[HSE06 hybrid DFT] CrSiTeO8 (space group P-1): computed bandgap energy = 3.93 eV
[G0W0 with spin-orbit coupling] LaBiO2S (space group I4mm, tetragonal): computed bandgap energy = 2.62 eV
[HSE06 hybrid DFT] Na2CaGeO4 (space group I-4, tetragonal): computed bandgap energy = 4.89 eV
[HSE06+D3] LuAlTeS2 (space group R-3m, rhombohedral): computed bandgap energy = 2.57 eV
[rev-vdW-DF2] Sn2As (space group R-3m, rhombohedral): computed bandgap energy = 0.00 eV
[r2SCAN meta-GGA] Li6MgSiAs4 (space group I-42m, tetragonal): computed bandgap energy = 1.31 eV
[HSE06 hybrid DFT] CsThCuPo3 (space group Pnma, orthorhombic): computed bandgap energy = 1.27 eV
[r²SCAN+rVV10] CsRbSiTe3 (space group P-1, triclinic): computed bandgap energy = 1.43 eV